DFT results

With transition-state theory on RPBE with r2SCAN+rVV10's prefactor, we obtain for O/Cu(110) (single adatom) (remark: the same calculation in r2SCAN+rVV10 missed its lab check on barriers) a hopping rate per path in the easiest direction at 25 °C of 6.8e+08 s⁻¹, a hopping rate per path in the easiest direction at 100 °C of 3.5e+09 s⁻¹, a hopping rate per path in the easiest direction at 250 °C of 2.3e+10 s⁻¹ and a hopping rate per path in the easiest direction at 400 °C of 6.3e+10 s⁻¹.